Simulation summary

DFT-r2SCAN run on a-In–Ga–Zn–O with cation ratio In:Ga:Zn = 5:1:6, In atom (bonded to 6 O at 2.08 to 2.33 Å) (the higher in coupling of 2 such), pristine structure from quench run 3 (remark: such values missed their lab check, which had only other elements; a learned potential made the glass) finished: C_Q(¹¹⁵In) = 178 MHz, η (EFG) = 0.49
LAK on r2SCAN geometries run on glassy In2O3, In atom (bonded to 5 O; 3.17 Å from the defect) at an O vacancy holding one H (charge -1; as H on metal; the missing O was bonded to 3 In; nearest metals In at 2.1 Å, In at 2.4 Å, In at 2.5 Å, In at 3.2 Å and In at 3.6 Å) (remark: such values missed their lab check, which had only other elements; a learned potential made the glass; it may ionize in a larger cell; metals trap two of the electrons, and in HSE06 such forms are almost never as stable as charge +1; includes a lasting rearrangement of the glass) finished: C_Q(¹¹⁵In) = 186 MHz